Calculated properties

Calculations on the indium gallium sulfide InGaS2 (space group I4/mcm) with HSE yield a computed E_g^SOC of 0.00 eV. With r²SCAN, we obtain for intermetallic MoMnNi6 (space group P4/mmm) a volume per atom of 11.4 Å3/atom.